Simulation summary

Formula, Space group, Case, Theory, Remark, Result
Sn3S5Se, P31m, biaxially strained by -0.75% in the (0001) plane, HSEsol, -, theoretical VBM–CBM gap 2.02 eV
Sc3Cu4Si2, P-62m, using the Sc3Zn4Si2 cell parameters, DFT (r2SCAN), -, nearest-neighbor distance averaged over all atoms 2.565 angstrom; average distance from the Cu site to its first coordination shell 2.789 angstrom
wurtzite-derived Mg2SbN3, Cmc21, -, DFT (r2SCAN), without LO-TO splitting, highest-frequency Γ mode without LO–TO splitting 741 cm-1
TiPdAl, P-62m, -, MACE-MPA-0 (machine-learned potential), -, lowest Γ-point phonon frequency excluding acoustic modes (imaginary reported as negative) 92.78 cm-1